First-principles data

clean AlN(10-10) surface, surface N atom (bonded to H and 3 Al; level with the adsorbate-free surface's top heavy atom) beside reacted HCOOH (split into CHO2 (on Al) and H (on N)), adsorbed at an areal density of 1.08/nm² | r2SCAN on r2SCAN+rVV10 geometries (remark: other products may be lower) | ground-state QTAIM charge of N -2.04 e | Bader charge on core-ionised N, counting the hole's positive charge -1.61 e
clean TiN(100) surface, surface N atom (bonded to 5 Ti, and to Si of the adsorbate; level with the adsorbate-free surface's top heavy atom) beside intact adsorbed SiH3(NiPr2), adsorbed at an areal density of 0.86/nm² | r2SCAN on r2SCAN+rVV10 geometries | ground-state QTAIM charge of N -2.03 e | Bader charge on core-ionised N, counting the hole's positive charge -1.64 e